Simulation summary

Within DFT (PBEsol), BaSr3Se3Te (space group Pmmm) is found to have a formation energy per atom of -1.97 eV per atom.
A substitutional zinc impurity at the gallium site in LaPdGa (space group P31m) (substitution level 1/9) was studied in DFT (PBEsol), where its energy of substitution equals 0.56 eV.
Within r²SCAN+D3(BJ), RbPtO6I (space group P312) (remark: doubtful) is found to have a directional harmonic mean hole mass ⟨1/m_h*⟩⁻¹ of 9.273 m₀.
Within AM05, the (1 0 0) face of Co5Cu2 (space group Immm) (film thickness 4.9 Å) (remark: doubtful: it includes the strain energy of another functional's geometry) is found to have a surface energy per unit area of 2.80 J/m^2.
Within HISS, the neutral oxygen interstitial in CrPt3 (space group I4/mmm) (supercell of 32 atoms) is found to have a density of states within about 0.4 eV of the Fermi energy of 0.523 states/eV per atom, an electron spin polarization in an energy window around E_F of -0.06 %, a net spin magnetic moment per cell of 0.650 Bohr magnetons and a largest single-site spin moment (m_max) of 3.420 Bohr magnetons.
Within DFT (PBEsol), SrV2O5 (space group P21/m) (remark: doubtful: it relaxed to a cell whose proportions differ from the given one's by over 8%) is found to have a largest single-site spin moment (m_max) of 0.883 Bohr magnetons.
Within DFT (PBEsol), the (100) surface of Ag2CuSnTe4 (space group I-42m) (9.2 Å film) is found to have a density of states within about 0.2 eV of the Fermi energy of 0.483 states/eV per atom.
Within PET-OMat-S (machine-learned potential), Sc2Mn2FeCo3C2 (space group Fmmm) is found to have a bulk elastic modulus of 184 GPa.
A 2D sheet of SnSe was studied in SG4, where its electron affinity equals 3.40 eV.
Within DFT (PBEsol), Y5ScSb6 (space group C2/m) is found to have a density of states within about 0.4 eV of the Fermi energy of 0.168 states/eV per atom.
A substitutional silicon impurity at the germanium site (9-fold site) in Zr5Ge3 (space group Fmmm) (substitution level 1/12) was studied in r²SCAN+SOC (remark: doubtful: it includes the strain energy of another functional's geometry), where its energy of substitution equals -0.12 eV.
Within HISS, the (0 1 0) face of SrMg2CrN4 (space group Pmn21) (film thickness 11.2 Å) is found to have a theoretical direct band gap of 3.175 eV.